{"formula": "Ba5GaSi2", "sg": "I4/mcm", "case": "neutral Si self-interstitial (Si_i), 32-atom host supercell", "xc": "r2SCAN", "maximum atomic displacement in the host lattice [angstrom]": 1.218}